Computed values

Q: What does PBEsol give for ordered InTe$_{0.5}$S$_{0.5}$ [Pmn2$_{1}$] (uniaxial strain ∥ [001]: +2.4%)?
A: The lowest optical-branch frequency at the BZ center (negative for an imaginary mode) is 32.53 cm^-1, the mean phonon thermal conductivity κ$_{ph}$ at a temperature of 300 K is 1.526 W/(m K) and the average κ$_{L}$ at 300 K (isotopically pure) is 1.531 W/(m K).

Task: estimate the PBEsol result for Sr$_{3}$Ti$_{2}$PbO$_{9}$ [P-3m1].
Answer: lowest optical-branch frequency at the BZ center (negative for an imaginary mode) -107.2 cm^-1, mean high-frequency relative permittivity 5.721, directionally averaged long-wavelength refractive index 2.392 and optical anisotropy Δn (n$_{e}$ − n$_{o}$) -0.010